| Formula | Space group | Functional | Remark | Result | measured |
|---|---|---|---|---|---|
| CaLa2HfO6 | P2_1/c | DFT (r2SCAN) | - | highest phonon frequency 675 cm-1; mean phonon frequency 291 cm-1; Debye temperature of the mean phonon frequency 559 K; widest phonon gap 42 cm-1; zero point energy 54.2 meV/atom; isochoric specific heat at 298 K 0.348 J/(g K) | - |
| TlYSe2 | R-3m | r2SCAN+rVV10 | - | highest phonon frequency 232 cm-1; highest longitudinal phonon frequency at gamma 232 cm-1; mean phonon frequency 110 cm-1; Debye temperature of the mean phonon frequency 211 K; widest phonon gap 0 cm-1; zero point energy 20.5 meV/atom | - |
| B2 ScRh | Pm-3m | DFT (r2SCAN) | - | highest phonon frequency 330 cm-1; mean phonon frequency 178 cm-1; Debye temperature of the mean phonon frequency 342 K; widest phonon gap 0 cm-1; zero point energy 33.1 meV/atom; isochoric specific heat at 298 K 0.315 J/(g K) | Debye temperature 409 K (CsCl type, calorimetric, extrapolated to 0 K) |
| V2B3 | Cmcm | DFT (r2SCAN) | - | highest phonon frequency 941 cm-1; mean phonon frequency 518 cm-1; Debye temperature of the mean phonon frequency 993 K; widest phonon gap 98 cm-1; zero point energy 96.3 meV/atom; isochoric specific heat at 298 K 0.571 J/(g K) | - |
| Mg4TeSe2S | P-4m2 | r2SCAN+rVV10 | - | highest phonon frequency 369 cm-1; highest longitudinal phonon frequency at gamma 368 cm-1; mean phonon frequency 197 cm-1; Debye temperature of the mean phonon frequency 378 K; widest phonon gap 32 cm-1; zero point energy 36.7 meV/atom | - |
| MAB phase Mn2AlB2 | Cmmm | DFT (r2SCAN) | - | highest phonon frequency 870 cm-1; mean phonon frequency 395 cm-1; Debye temperature of the mean phonon frequency 759 K; widest phonon gap 97 cm-1; zero point energy 73.5 meV/atom; isochoric specific heat at 298 K 0.578 J/(g K) | - |
| HgC4N2H4Cl2 | C2/m | r2SCAN+rVV10 | - | highest phonon frequency 3192 cm-1; mean phonon frequency 912 cm-1; Debye temperature of the mean phonon frequency 1750 K; widest phonon gap 1555 cm-1; zero point energy 169.6 meV/atom; isochoric specific heat at 298 K 0.451 J/(g K) | - |
| BaBiF6 | P42/mcm | DFT (r2SCAN) | has imaginary modes; may be too low, without LO-TO splitting | highest phonon frequency 500 cm-1 | - |
| CsSb2S4 | P-1 | r2SCAN+rVV10 | - | highest phonon frequency 477 cm-1; mean phonon frequency 163 cm-1; Debye temperature of the mean phonon frequency 312 K; widest phonon gap 128 cm-1; zero point energy 30.2 meV/atom; isochoric specific heat at 298 K 0.323 J/(g K) | - |
| ZrFeIrAl | F-43m | DFT (r2SCAN) | - | highest phonon frequency 374 cm-1; highest longitudinal phonon frequency at gamma 311 cm-1; mean phonon frequency 216 cm-1; Debye temperature of the mean phonon frequency 414 K; widest phonon gap 22 cm-1; zero point energy 40.1 meV/atom | - |
| Ag2ZnSiTe4 | I-42m | r2SCAN+rVV10 | - | highest phonon frequency 355 cm-1; highest longitudinal phonon frequency at gamma 355 cm-1; mean phonon frequency 130 cm-1; Debye temperature of the mean phonon frequency 250 K; widest phonon gap 145 cm-1; zero point energy 24.2 meV/atom | - |
| Sr(NH2)2 | P2_1/c | DFT (r2SCAN) | - | highest phonon frequency 3463 cm-1; mean phonon frequency 1007 cm-1; Debye temperature of the mean phonon frequency 1931 K; widest phonon gap 1819 cm-1; zero point energy 187.2 meV/atom; isochoric specific heat at 298 K 0.859 J/(g K) | - |
| LaMoO4 | C2/c | r2SCAN+U | - | highest phonon frequency 807 cm-1; highest longitudinal phonon frequency at gamma 805 cm-1; mean phonon frequency 334 cm-1; Debye temperature of the mean phonon frequency 641 K; widest phonon gap 76 cm-1; zero point energy 62.1 meV/atom | - |
| Ta5Ge3 | I4/mcm | DFT (r2SCAN) | - | highest phonon frequency 293 cm-1; mean phonon frequency 160 cm-1; Debye temperature of the mean phonon frequency 307 K; widest phonon gap 0 cm-1; zero point energy 29.8 meV/atom; isochoric specific heat at 298 K 0.168 J/(g K) | - |
| CaMg2N2 | P-3m1 | DFT (r2SCAN) | - | highest phonon frequency 657 cm-1; highest longitudinal phonon frequency at gamma 657 cm-1; mean phonon frequency 350 cm-1; Debye temperature of the mean phonon frequency 672 K; widest phonon gap 0 cm-1; zero point energy 65.2 meV/atom | - |
| Zn5TeSe4 | I-4m2 | DFT (r2SCAN) | - | highest phonon frequency 239 cm-1; highest longitudinal phonon frequency at gamma 239 cm-1; mean phonon frequency 148 cm-1; Debye temperature of the mean phonon frequency 283 K; widest phonon gap 0 cm-1; zero point energy 27.4 meV/atom | - |
| Gd2O2Se | P-3m1 | DFT (r2SCAN) | - | highest phonon frequency 544 cm-1; highest longitudinal phonon frequency at gamma 530 cm-1; mean phonon frequency 238 cm-1; Debye temperature of the mean phonon frequency 457 K; widest phonon gap 56 cm-1; zero point energy 44.3 meV/atom | - |
| KNaReH9 | Pnma | DFT (r2SCAN) | - | highest phonon frequency 2095 cm-1; mean phonon frequency 907 cm-1; Debye temperature of the mean phonon frequency 1740 K; widest phonon gap 807 cm-1; zero point energy 168.7 meV/atom; isochoric specific heat at 298 K 0.512 J/(g K) | - |
| CaY2S4 | Pnma | DFT (r2SCAN) | - | highest phonon frequency 353 cm-1; highest longitudinal phonon frequency at gamma 353 cm-1; mean phonon frequency 194 cm-1; Debye temperature of the mean phonon frequency 373 K; widest phonon gap 0 cm-1; zero point energy 36.1 meV/atom | - |
| CaLaGaO4 | Pnma | DFT (r2SCAN) | - | highest phonon frequency 709 cm-1; highest longitudinal phonon frequency at gamma 709 cm-1; mean phonon frequency 315 cm-1; Debye temperature of the mean phonon frequency 604 K; widest phonon gap 15 cm-1; zero point energy 58.5 meV/atom | - |
| ZnSiAsP | Cc | DFT (r2SCAN) | - | highest phonon frequency 495 cm-1; highest longitudinal phonon frequency at gamma 495 cm-1; mean phonon frequency 251 cm-1; Debye temperature of the mean phonon frequency 482 K; widest phonon gap 50 cm-1; zero point energy 46.7 meV/atom | - |
| InS | R3m | r2SCAN+rVV10 | - | highest phonon frequency 279 cm-1; highest longitudinal phonon frequency at gamma 278 cm-1; mean phonon frequency 144 cm-1; Debye temperature of the mean phonon frequency 276 K; widest phonon gap 0 cm-1; zero point energy 26.8 meV/atom | - |
| Li2Cu2O(SO4)2 | P4_2 | DFT (r2SCAN) | - | highest phonon frequency 1234 cm-1; mean phonon frequency 469 cm-1; Debye temperature of the mean phonon frequency 900 K; widest phonon gap 310 cm-1; zero point energy 87.3 meV/atom; isochoric specific heat at 298 K 0.719 J/(g K) | - |
| Ti3W(PO4)6 | R3 | DFT (r2SCAN) | - | highest phonon frequency 1284 cm-1; highest longitudinal phonon frequency at gamma 1284 cm-1; mean phonon frequency 509 cm-1; Debye temperature of the mean phonon frequency 977 K; widest phonon gap 196 cm-1; zero point energy 94.7 meV/atom | - |
| WN | Pm-3m | DFT (r2SCAN) | - | highest phonon frequency 819 cm-1; mean phonon frequency 364 cm-1; Debye temperature of the mean phonon frequency 699 K; widest phonon gap 141 cm-1; zero point energy 67.8 meV/atom; isochoric specific heat at 298 K 0.189 J/(g K) | - |
| BP | R-3m | DFT (r2SCAN) | - | highest phonon frequency 848 cm-1; mean phonon frequency 541 cm-1; Debye temperature of the mean phonon frequency 1038 K; widest phonon gap 0 cm-1; zero point energy 100.6 meV/atom; isochoric specific heat at 298 K 0.703 J/(g K) | BP (F-43m): Debye temperature 985 K |
| Na2BaCoV2O8 | P-3 | r2SCAN+U | - | highest phonon frequency 950 cm-1; highest longitudinal phonon frequency at gamma 943 cm-1; mean phonon frequency 342 cm-1; Debye temperature of the mean phonon frequency 657 K; widest phonon gap 349 cm-1; zero point energy 63.7 meV/atom | - |
| Ba2Sc2O5 | Pnma | DFT (r2SCAN) | - | highest phonon frequency 735 cm-1; highest longitudinal phonon frequency at gamma 735 cm-1; mean phonon frequency 285 cm-1; Debye temperature of the mean phonon frequency 547 K; widest phonon gap 10 cm-1; zero point energy 53.0 meV/atom | - |
| CsH3P2O6 | P-1 | DFT (r2SCAN) | - | highest phonon frequency 2920 cm-1; highest longitudinal phonon frequency at gamma 2918 cm-1; mean phonon frequency 705 cm-1; Debye temperature of the mean phonon frequency 1353 K; widest phonon gap 525 cm-1; zero point energy 131.2 meV/atom | - |
| LaZn2 | Imma | DFT (r2SCAN) | - | highest phonon frequency 173 cm-1; mean phonon frequency 110 cm-1; Debye temperature of the mean phonon frequency 210 K; widest phonon gap 0 cm-1; zero point energy 20.4 meV/atom; isochoric specific heat at 298 K 0.270 J/(g K) | - |
| NiAs-type AlP | - | DFT (r2SCAN) | - | highest phonon frequency 458 cm-1; mean phonon frequency 257 cm-1; Debye temperature of the mean phonon frequency 492 K; widest phonon gap 0 cm-1; zero point energy 47.7 meV/atom; isochoric specific heat at 298 K 0.751 J/(g K) | AlP (F-43m): Debye temperature 687 K (300 K) |
| Ba2H2Se | P-3m1 | r2SCAN+rVV10 | - | highest phonon frequency 913 cm-1; highest longitudinal phonon frequency at gamma 913 cm-1; mean phonon frequency 329 cm-1; Debye temperature of the mean phonon frequency 631 K; widest phonon gap 368 cm-1; zero point energy 61.2 meV/atom | - |